DFT results

crystal	space group	system	method	remark	result
gas-phase SnH2(OH)2 fragmenting into SnH(OH)2 and atomic hydrogen	-	-	B2GP-PLYP-D3(BJ)//ωB97X-D3(BJ)	not checked against measurements	dissociation energy at 0 K 3.00 eV
Pd7Se2	P21/c	r2SCAN structure, axes b < a < c	r²SCAN with spin–orbit coupling + Boltzmann transport with a constant relaxation time	the same calculation in r2SCAN missed its lab check on Hall coefficients for a constant mean free path; the mean Hall coefficient's sign depends on the scattering that is assumed	orientation-averaged normal Hall coefficient at 295 K (low field, negative for n-type conduction) 1.49 ×10⁻¹⁰ m³/C
β-Si3N4(0001) with 6.0 NH2/nm² and 6.0 NH/nm²	-	band of the C-H stretch of CH3 bonded to N (mixed with the antisymmetric C-H stretch of CH3 bonded to N; the 2nd highest in wavenumber of 3 such; 3 modes per cell) at the reacting site after the step N-H* + Hf(NMe2)4 → N-Hf(NMe2)3* + HNMe2, cell covering 1.5 square nanometres	GGA-PBEsol	the product may have lower forms	mean length of the bonds involved in the stretch 1.114 angstrom
reaction Mo(CH2CHCH2)Cp(CO)2* → MoCp(CO)2* + CH2CHCH2* on Mo(110) precovered with 1.7 (Cp) per nm²	-	1.75 nm² of surface per periodic cell	rev-vdW-DF2	this method missed its lab check on clean surfaces' barriers; an adsorbed state may be short-lived; no saddle, as the path falls straight to the products	ΔE_max of the proposed path vs. adsorbed reactant 0.05 eV
a 5-layer stack of WSe2 in AbA BcB AbA CaC AcA stacking	-	sites lettered from the bottom, anions in capitals	r²SCAN+rVV10	not checked against measurements	valence band edge E_v at the zone centre relative to the vacuum above the top surface -5.009 eV; layer-projected weight of the valence band maximum (VBM) on layer 1 from the bottom 10 %; layer-projected weight of the valence band maximum (VBM) on layer 2 from the bottom 41 %; layer-projected weight of the valence band maximum (VBM) on layer 3 from the bottom 35 %; layer-projected weight of the valence band maximum (VBM) on layer 4 from the bottom 12 %; layer-projected weight of the valence band maximum (VBM) on layer 5 from the bottom 2 %
gas-phase dissociative ionization e⁻ + MeNO2 → NO2⁺ + CH3 + 2 e⁻	-	parent molecule: nitromethane	ωB97M-V//ωB97X-D3(BJ)	-	thermochemical onset at 0 K 12.23 eV
a-InGaZnO4 (cooling rate 270 K/ps)	-	O atom (bonded to 3 In and 1 Zn; 2.83 Å from the defect) at an O vacancy holding one H (charge +1; as H on metal; the missing O was bonded to 2 In and 2 Zn; nearest metals Zn at 2.0 Å, Zn at 2.0 Å, In at 2.1 Å, Zn at 3.2 Å and Ga at 3.3 Å)	r²SCAN	not checked against measurements; a learned potential made the glass; includes a lasting rearrangement of the glass; without the cell's charged background, about 0.2 eV higher per unit of positive charge; with the core hole its sign may differ	O 1s binding energy shift in the initial-state approximation, relative to the O mean in the pristine film -0.13 eV; O 1s BE shift (initial state only, same atom, defective minus pristine) -0.07 eV
amorphous mixed oxide of indium, gallium and zinc in the atomic proportions 3:2:1	-	In atom (bonded to 6 O at 2.08 to 2.45 Å), undefected host, quenched structure no. 1	LAK on r²SCAN geometries	such values missed their lab check, which had only other elements; a learned potential made the glass	C_Q(¹¹⁵In) 118 MHz
otherwise clean Si(001)-2×1	-	reaction SiHCl* → SiCl* + H* (decomposition of an adsorbed fragment; the group's H moves to a surface Si atom that is two bonds from its site) bridging the two atoms of one dimer (Si and Si), 2.36 nm² cell	r²SCAN+rVV10	not checked against measurements; the path was followed in a higher electronic state	reaction energy, E(products) − E(reactants) -0.08 eV
zinc-blende SiGe	-	O interstitial next to a P-for-Ge substitution, an ordered alloy, charge -1, atom: P with 4 Si at 2.28 to 2.39 Å and 1 O at 2.59 Å, part of the defect	r²SCAN ΔSCF	such values missed their lab check, which had only other elements; one k-point can split like atoms by about 0.3 eV	P 2p core-level shift with respect to P_Ge in the +1 charge state -1.32 eV; initial-state P 2p binding-energy shift with respect to the P_Ge defect with charge +1 -1.32 eV; core-hole screening contribution to the P 2p binding-energy shift with respect to substitutional P_Ge with charge +1 0.00 eV
the reaction SiH3CH3* → CH3* + SiH3* on Si-terminated tetragonal MoSi2(112)	-	-	r²SCAN+rVV10//rev-vdW-DF2	the same calculation in rev-vdW-DF2 missed its lab check; the surface itself rearranges	barrier height from the adsorbed reactant to the transition state 1.25 eV; energy of the activated complex relative to the reactant in the gas phase 0.93 eV
threefold-coordinated Ga with a dangling bond, bonded to two As and one O, near the interface of Al2O3 on the Ga-terminated GaAs(001) surface	-	0.5 Å into the GaAs from interface 2, the lower cation-terminated (001) face of GaAs against Al2O3, total charge 0, reaction: among the atoms of Ga• + HCl, a step that breaks Ga-As, O-Al, O-Al and O-H and forms Ga-H, Al-O and O-Al	r²SCAN	one path at one site in one model; an end point may not be fully relaxed; may include a change elsewhere in the stack; not checked against measurements	ΔE_rxn (separated reactants → separated products) 0.77 eV
the gas-phase dissociative electron attachment e⁻ + Zn(acac) → Zn + acac⁻	-	acac: acetylacetonato	ωB97M-V//ωB97X-D3(BJ)	not checked against measurements	thermochemical onset at 0 K -1.08 eV
amorphous HfO2 with 6.7 OH per nm²	-	reaction O-[C3H7Cl2Si]* + Hf(NMe2)4 → O-Hf(NMe2)3* + [C3H7Cl2Si]NMe2* (Hf(NMe2)4 = tetrakis(dimethylamido)hafnium) at a full inhibitor layer of trichloro(propyl)silane (bound by Si(nPr)Cl3 + H* → SiC3H7Cl2* + HCl; 2.5 per nm²), 1.19 nm² cell, gas at 10 Pa	transition-state theory on ωB97M-V//r²SCAN+rVV10	not checked against measurements; one patch of a glass that a learned potential made; other bonds change too; with estimated vibrations	lg(r_net / s⁻¹) per site, competing pathways excluded, T = 150 °C -24.5; lg(r_net / s⁻¹) per site, competing pathways excluded, T = 250 °C -21.1; lg(r_net / s⁻¹) per site, competing pathways excluded, T = 350 °C -19.1
polar orthorhombic Hf0.5Zr0.5O2 (space group 29) with cation-site In at 18.8% and compensating O vacancies on 4.69% of the O sublattice	-	no applied stress, one SQS realization with cell contents Hf13Zr13In6O61	HSE	not checked against measurements; the polar phase is strongly distorted; a more distorted form of the stress-free polar phase is lower	mean optical dielectric constant 4.45
Co at the Cu(111)/Ta2N(0001) coincidence interface (trigonal Ta2N, Ta-terminated)	-	solute on an Cu site, 3.2 Å from the interface, 0.72 nm²/solute, 13:9 matched surface cells, rotated 13.9°, Ta2N strained by -1.2%/-1.2%	r²SCAN	not checked against measurements; an idealized interface, with no sites tried inside the Ta2N	segregation energy relative to a substitutional site in bulk Cu (negative = favorable segregation) -0.01 eV
4-formula-unit SrTiO3 perovskite supercell with 1 Ba substituted for Sr	-	stress-free, space group Pm	r²SCAN+rVV10	not checked against measurements; a lower form of the perovskite cell exists	average bond length d_av of Ba 2.797 angstrom; min. Ba bond length 2.739 angstrom; effective number of neighbours coordinating barium 12.0; Δr_max(Ba) from the ideal site 0.05 angstrom; average bond length d_av of Sr 2.763 angstrom; min. Sr bond length 2.693 angstrom
the gas-phase dissociation CFBrI → CBrI + F	-	-	PBE0-D3(BJ)//ωB97X-D3(BJ)	not checked against measurements	dissociation energy at 0 K 4.41 eV
BN	F-43m	H interstitial next to a C-for-N substitution, charge-state-specific ground-state geometry	HSE	the pair may not be bound; not checked against measurements	change in charged-state formation energy at E_F = VBM, q = -2, hydrostatic ΔV/V = -1.5% 274 meV; change in charged-state formation energy at E_F = VBM, q = -2, hydrostatic ΔV/V = +1.5% -274 meV; change in defect formation energy at -2% biaxial strain in the (001) plane, most favorable orientation, charge state -2, Fermi level at the VBM 324 meV; change in defect formation energy at +2% biaxial strain in the (001) plane, most favorable orientation, charge state -2, Fermi level at the VBM -947 meV; strain-induced shift in formation energy for the lowest-energy defect orientation, uniaxial stress along [110], -1% strain, q = -2, E_F = E_VBM 18 meV; strain-induced shift in formation energy for the lowest-energy defect orientation, uniaxial stress along [110], +1% strain, q = -2, E_F = E_VBM -267 meV
Au adatom on a free-standing 1H-TaS2 monolayer containing a single top-layer S vacancy	-	adatom site after deposition from below	rev-vdW-DF2	-	electrons lost by Au according to Bader charge analysis -0.39 e; Hirshfeld magnetic moment of Au 0.00 μ_B; total spin moment M_tot 0 μ_B; nearest-neighbor Au–Ta distance 2.76 angstrom
the gas-phase dissociative electron attachment e⁻ + CoH2 → CoH⁻ + H	-	-	PBE0-D3(BJ)//ωB97X-D3(BJ)	not checked against measurements; a ground state's spin is unsure	thermochemical onset at 0 K 1.72 eV
α-cristobalite SiO2(101) surface with a single-silanol density of 4.9 nm⁻²	-	reaction O-H* + SiMe3Cl + H2O → O-SiMe3* + HCl + H2O (first ligand exchange), cell cross-section 1.63 nm² parallel to the surface	rev-vdW-DF2//r²SCAN+rVV10	r2SCAN+rVV10 missed its lab check on barriers	E_a (relative to the adsorbed state) 1.16 eV; relative energy of the transition state (zero = separated reactants) -0.02 eV; reverse activation energy from an intermediate 1.09 eV
silicon dangling bond with two Si neighbors and one O neighbor, near the interface between Si(001) and HfO2	-	0.4 Å into the Si from interface 1, the upper (001) face of Si against HfO2, total charge +1, reaction: among the atoms of Si-H + H in a bond of the channel, a step that breaks Si-H, Si-O and Si-H and forms Si-Si, Si-H, O-H and Hf-O	r²SCAN	one path at one site in one model; a more direct path may be much lower; not checked against measurements	forward reaction barrier 2.82 eV; reverse barrier 1.93 eV
Au	Fm-3m	Cu–vacancy pair, in the lowest-lying minimum on its diffusion path	GGA-PBEsol	a rival form or path lies close; this method missed its lab check	trace of the relaxation volume tensor -11.5 Å3
gas-phase reaction TaF3(OH)2 → TaF2(OH)2 + F	-	-	r²SCAN-D4//PBE0-D3(BJ)	-	bond-breaking enthalpy at 298 K 591.4 kJ/mol
gas-phase electron–BFCl2 collision process yielding the BCl2⁺ fragment ion, a neutral F atom and 2 free electrons	-	-	CCSD(T)//ωB97X-D3(BJ)	not checked against measurements	thermochemical onset at 0 K 14.43 eV
bixbyite In2O3	-	Co-for-In substitution, charge 0, spin 2, on the In site with 6 O at a mean 2.18 Å, about S6 symmetry, nucleus: Co with 6 O at 2.06 to 2.08 Å, part of the defect and with the most spin	HSE	transition-metal guests' couplings missed their lab check; the orbital term is left out, and may be large	⁵⁹Co principal hyperfine coupling constant (smallest in magnitude) -129 MHz; ⁵⁹Co principal A value (middle by magnitude) -129 MHz; ⁵⁹Co principal hyperfine coupling constant of largest magnitude -265 MHz; ⁵⁹Co isotropic HFC constant (core-electron contribution) -212 MHz
(110) face of bare tungsten	-	ordered monolayer of the thiol C12H23F3S (R-SH → RS* + ½ H2, R = 12,12,12-trifluorododecyl), 2-molecule cell, 4.04 molecules/nm²	rev-vdW-DF2	not checked against measurements	energy change per molecule on reaction of the gas with the uncoated surface (negative if energy is released) -3.38 eV; ΔE_rxn per unit area (vs uncoated surface + gas, negative if exothermic) -13.7 eV/nm²; bare-substrate work function 5.07 eV
Ni in place of one Rh atom 1.2 Å below the Rh(110) surface	-	-	rev-vdW-DF2	-	signed vertical distance of Ni above the clean slab's top atoms -1.28 angstrom; Ni offset from the lattice site 0.07 angstrom; Ni–Rh NN distance 2.60 angstrom; atoms-in-molecules (AIM) charge of nickel 0.17 e; maximal displacement magnitude among host atoms 0.06 angstrom
gaseous Ru(MeCp)	-	name: (methylcyclopentadienyl)ruthenium	binary-encounter-Bethe (BEB) theory on Hartree-Fock orbitals with an ωB97M-V threshold	not checked against measurements; Hartree-Fock's electronic state may differ from DFT's	σ_ion (total, electron impact, 50 eV) 19.8 Å²; σ_ion (total, electron impact, 70 eV) 20.7 Å²; σ_ion (total, electron impact, 100 eV) 20.0 Å²; σ_ion (total, electron impact, 200 eV) 15.9 Å²; σ_ion (total, electron impact, 500 eV) 9.35 Å²; σ_ion (total, electron impact, 1000 eV) 5.67 Å²
amorphous In-Ga oxide (In:Ga = 1:1)	-	O atom (bonded to 1 In and 2 Ga; 3.18 Å from the defect) at an O vacancy holding one H (charge -1; as H on metal; the missing O was bonded to 1 In and 2 Ga; nearest metals In at 1.5 Å, Ga at 1.7 Å, Ga at 2.7 Å, Ga at 3.5 Å and In at 3.7 Å)	r²SCAN	not checked against measurements; a learned potential made the glass; metals trap two of the electrons, and in HSE06 such forms are almost never as stable as charge +1; without the cell's charged background, about 0.2 eV higher per unit of positive charge; with the core hole its sign may differ	O 1s binding energy shift in the initial-state approximation, relative to the O mean in the pristine film -0.17 eV; O 1s BE shift (initial state only, same atom, defective minus pristine) -0.21 eV
bare rutile TiO2(110)	-	reaction HfCl4 → HfCl3* + Cl* (dissociative adsorption), cell cross-section 1.15 nm² parallel to the surface	transition-state theory on ωB97M-V//r²SCAN+rVV10	r2SCAN+rVV10 missed its lab check on barriers; sensitive to the slab's thickness	log10[k(100 °C)/s⁻¹], starting from the adsorbed state 8.6; log10[k(200 °C)/s⁻¹], starting from the adsorbed state 9.7; log10[k(300 °C)/s⁻¹], starting from the adsorbed state 10.4; log10[k(400 °C)/s⁻¹], starting from the adsorbed state 10.9